crystal  space group  system  theory  longest Ru bond length in the first coordination shell [Å]  ε_zz (z normal to the (010) plane) [%]
Hf₁₁Ru  #71  (010) biaxial strain, ε = -1.2%  DFT (r2SCAN)  2.884  1.718